At the LDA level, a sheet of Sb3GaSeS3Te2 (remark: doubtful) shows an EA of 4.8 eV.

At the optB88-vdW level, the (110) surface of PbGe (space group F-43m) (11.4 Å film) shows a vacuum work function of 4.5 eV.